Computed values

Task: estimate the rev-vdW-DF2 result for the reaction Ni(acac)* + H* → Ni* + Hacac* on Ni/Si-terminated NiSi(010) (axes b < a < c) (Hacac: acetylacetone (enol), acac: acetylacetonate) (remark: the saddle is only one stage's, and another may be higher; DFT didn't follow the whole path).
Answer: nickel-carbon distance in the activated complex (bond being broken) 2.07 angstrom, d(O–H) at the transition state for the incipient bond 1.46 angstrom, rigid-slab imaginary frequency at the first-order saddle point, given as a positive number 972 cm⁻¹, Bader charge on the adsorbate in the transition state (net) -0.98 e and ZPE correction to Ea,fwd -0.11 eV

Q: What does rev-vdW-DF2 give for ligand dissociation over Al-terminated NiAl(100) (*Ni(CH3N(CH3)CH2C(CH3)O) → *Ni + *CH3N(CH3)CH2C(CH3)O) (remark: an earlier saddle may be higher)?
A: The nickel-carbon distance in the activated complex (bond being broken) is 2.54 angstrom, the rigid-slab imaginary frequency at the first-order saddle point, given as a positive number is 102 cm⁻¹, the Bader charge on the adsorbate in the transition state (net) is -3.26 e and the ZPE correction to Ea,fwd is -0.03 eV.